When CuI (cuprous iodide) in F-43m, cubic (tensile axis ∥ [110], all other σ_ij = 0) is calculated with RPBE (remark: not checked against measurements; in r2SCAN an instability sets in before the peak), the nominal tensile strain at the stress maximum is 15 %.
We ran r²SCAN on ZrO2 (zirconium oxide) in Pca21, orthorhombic (polar orthorhombic, shortest axis b and longest a, tensile loading along [100] with the other five stress components relaxed) (remark: not checked against measurements; the functionals may not fail in the same way) and found that its nominal tensile strain at the stress maximum is 5.0 %.